Relaxed structures from a DFT study of one He atom on free-standing graphene with a divacancy rebuilt as three pentagons and three heptagons

They can include metastable forms, forms that only their symmetry keeps from distorting, and reference structures, such as a clean host or a free molecule. Many lattices were held, and may come from another functional. Learned potentials proposed many of the starting structures, and made any amorphous part.

A sheet (70 C and 1 He atoms), relaxed in r2SCAN+rVV10:
71
Lattice="14.7365 0 0 -7.3683 12.7622 0 0 0 14" pbc="T T F"
C -0.001 -0.001 5.414
C 1.492 0.004 5.413
C 3.752 0.697 5.415
C 6.213 0.706 5.415
C 8.709 0.712 5.415
C 11.26 0.721 5.416
C 2.421 1.2 5.414
C -0.744 1.294 5.415
C 4.963 1.404 5.415
C 7.45 1.414 5.415
C 9.958 1.419 5.416
C 12.483 1.499 5.416
C -0.172 2.697 5.415
C 2.361 2.654 5.415
C 4.907 2.809 5.415
C 7.393 2.833 5.416
C 9.851 2.846 5.416
C 12.257 2.903 5.416
C 1.118 3.372 5.415
C 3.615 3.43 5.415
C 6.137 3.529 5.416
C -1.273 3.598 5.416
C 8.61 3.554 5.416
C 11.038 3.599 5.416
C 1.162 4.846 5.415
C 3.629 4.866 5.415
C 6.125 4.944 5.416
C -1.266 5.001 5.416
C 8.586 4.988 5.416
C 11.019 5.029 5.416
C 2.399 5.576 5.415
C 4.867 5.606 5.416
C -2.496 5.734 5.416
C -0.022 5.654 5.415
C 7.353 5.682 5.416
C 9.787 5.747 5.416
C 2.421 7.018 5.415
C 4.874 7.03 5.416
C -0.013 7.08 5.415
C 7.347 7.111 5.416
C -2.501 7.159 5.416
C 9.767 7.188 5.416
C 3.651 7.736 5.415
C -1.243 7.819 5.415
C 1.219 7.777 5.415
C 6.103 7.763 5.416
C -3.738 7.898 5.416
C 8.53 7.918 5.416
C -1.227 9.234 5.415
C 1.244 9.209 5.415
C 3.671 9.167 5.416
C 6.097 9.168 5.416
C -3.75 9.334 5.415
C 8.485 9.393 5.416
C 0.026 9.93 5.415
C 2.485 9.918 5.415
C 4.891 9.864 5.416
C -2.461 9.955 5.415
C -5.006 10.113 5.415
C 7.199 10.065 5.416
C 2.592 11.346 5.415
C 5.116 11.267 5.416
C -2.403 11.359 5.415
C 0.083 11.35 5.415
C 6.626 11.478 5.415
C -4.944 11.56 5.413
C 3.891 12.045 5.416
C -3.615 12.066 5.414
C -1.154 12.058 5.415
C 1.341 12.053 5.415
He -6.174 11.877 8.587

A sheet (70 C and 1 He atoms), relaxed in r2SCAN+rVV10:
71
Lattice="14.7365 0 0 -7.3683 12.7622 0 0 0 14" pbc="T T F"
C 1.491 0.002 5.498
C 3.752 0.695 5.498
C 6.212 0.704 5.499
C 8.708 0.71 5.499
C 11.259 0.72 5.498
C 2.42 1.198 5.498
C -0.745 1.293 5.498
C 4.963 1.403 5.499
C 7.449 1.413 5.499
C 9.957 1.418 5.498
C 12.482 1.498 5.498
C -0.173 2.696 5.497
C 2.36 2.653 5.498
C 4.906 2.807 5.499
C 7.392 2.832 5.499
C 9.85 2.845 5.498
C 12.255 2.902 5.498
C 1.117 3.37 5.498
C 3.614 3.429 5.499
C 6.136 3.528 5.499
C -1.275 3.597 5.498
C 8.609 3.553 5.499
C 11.037 3.598 5.498
C 1.161 4.845 5.498
C 3.628 4.865 5.499
C 6.124 4.943 5.499
C -1.267 5 5.498
C 8.585 4.986 5.499
C 11.018 5.028 5.498
C 2.398 5.575 5.499
C 4.866 5.604 5.499
C -2.497 5.732 5.498
C -0.023 5.653 5.498
C 7.352 5.681 5.499
C 9.786 5.746 5.498
C 2.42 7.017 5.499
C 4.872 7.028 5.499
C -0.014 7.079 5.498
C 7.345 7.11 5.499
C -2.502 7.158 5.498
C 9.766 7.187 5.498
C 3.65 7.734 5.499
C -1.244 7.818 5.498
C 1.218 7.775 5.498
C 6.102 7.762 5.499
C -3.74 7.897 5.498
C 8.529 7.916 5.499
C -1.228 9.232 5.498
C 1.243 9.208 5.498
C 3.67 9.166 5.499
C 6.095 9.166 5.499
C -3.751 9.333 5.498
C 8.484 9.391 5.499
C 0.025 9.929 5.498
C 2.484 9.917 5.499
C 4.889 9.862 5.499
C -2.462 9.953 5.498
C -5.007 10.111 5.498
C 7.198 10.063 5.499
C 0.082 11.349 5.498
C 2.59 11.345 5.499
C 5.115 11.266 5.499
C -2.404 11.358 5.498
C 6.625 11.476 5.499
C -4.945 11.559 5.498
C 3.89 12.043 5.499
C -3.615 12.065 5.498
C -1.155 12.056 5.498
C 1.34 12.051 5.498
C 7.367 12.76 5.498
He 0.934 1.642 8.503

A sheet (70 C and 1 He atoms), relaxed in r2SCAN+rVV10:
71
Lattice="14.7365 0 0 -7.3683 12.7622 0 0 0 14" pbc="T T F"
He 0.972 1.607 11.079
C 1.491 0.001 13.999
C 3.751 0.695 13.998
C 6.212 0.704 13.998
C 8.708 0.71 13.999
C 11.26 0.719 13.999
C 2.42 1.198 13.998
C -0.744 1.292 13.999
C 4.962 1.403 13.998
C 7.449 1.412 13.999
C 9.957 1.418 13.999
C 12.482 1.497 13.999
C -0.172 2.695 13.998
C 2.36 2.652 13.998
C 4.906 2.807 13.998
C 7.392 2.832 13.999
C 9.851 2.844 13.999
C 12.256 2.901 13.998
C 1.117 3.37 13.998
C 3.615 3.429 13.997
C 6.137 3.527 13.998
C -1.274 3.596 13.998
C 8.609 3.552 13.999
C 11.038 3.597 13.999
C 1.162 4.844 13.997
C 3.628 4.864 13.998
C 6.124 4.943 13.998
C -1.267 4.999 13.998
C 8.586 4.986 13.999
C 11.018 5.028 13.999
C 2.399 5.574 13.998
C 4.866 5.604 13.998
C -2.497 5.732 13.999
C -0.022 5.652 13.998
C 7.353 5.68 13.999
C 9.787 5.746 13.999
C 2.42 7.016 13.998
C 4.873 7.028 13.999
C -0.014 7.078 13.999
C 7.346 7.11 13.999
C -2.502 7.157 13.999
C 9.766 7.186 13.999
C 3.65 7.734 13.999
C -1.244 7.818 13.999
C 1.218 7.775 13.999
C 6.102 7.762 13.999
C -3.739 7.897 13.999
C 8.529 7.916 13.999
C -1.228 9.232 13.999
C 1.243 9.208 13.999
C 3.671 9.166 13.999
C 6.096 9.166 13.999
C -3.751 9.332 13.999
C 8.484 9.391 13.999
C 0.025 9.928 13.999
C 2.484 9.916 13.999
C 4.89 9.862 13.999
C -2.462 9.953 13.999
C -5.007 10.111 13.999
C 7.198 10.063 14
C 0.083 11.348 13.999
C 2.591 11.345 13.999
C 5.116 11.265 14
C -2.404 11.357 13.999
C 6.625 11.475 14
C -4.945 11.558 13.999
C 3.89 12.043 13.999
C -3.615 12.065 13.998
C -1.155 12.056 13.999
C 1.34 12.051 13.999
C 7.367 12.76 14
